Calculations on the (0001) surface of Co3Ru (P63/mmc) (4.0 Å film) with PBEsol yield a mean distance to the nearest neighbour of 2.413 Å, a distance between the film's outermost nuclei of 1.947 Å and a shortest distance between two atoms of 2.404 Å.